## Ti3SiO in Cmcm
r2SCAN results
modulus of rigidity (G): 101 GPa
Young's modulus: 256 GPa

## hexagonal lithium zinc antimonide
r2SCAN results
modulus of rigidity (G): 32 GPa
Young's modulus: 78 GPa

## yttrium iron germanide YFe4Ge2 in Pnnm, No. 58
r2SCAN results
modulus of rigidity (G): 66 GPa
Young's modulus: 166 GPa

## InGeO3 in P-31m, No. 162
r2SCAN results
modulus of rigidity (G): 48 GPa
Young's modulus: 126 GPa

## zirconium niobium hydride Zr2NbH6 in Immm, No. 71
r2SCAN results
modulus of rigidity (G): 21 GPa
Young's modulus: 60 GPa

## C5H10N2F2 in C2/c
r2SCAN+rVV10 results
modulus of rigidity (G): 5 GPa
Young's modulus: 14 GPa

## hafnium zirconium nitride HfZr3N in Pmn2_1, No. 31
r2SCAN results
modulus of rigidity (G): 64 GPa
Young's modulus: 165 GPa

## Zn2TiON2 in P21
r2SCAN results
modulus of rigidity (G): 55 GPa
Young's modulus: 147 GPa